Crystal  Symmetry  Functional  Result
La5CoBi2  Pbam  r2SCAN+rVV10  DOS at E_F with SOC 0.68 per eV per atom
HgH2F3  P21/m  r2SCAN+rVV10  average Bader volume per Hg atom 21.0 Å3; average Bader volume per H atom 0.9 Å3; average Bader volume per F atom 15.8 Å3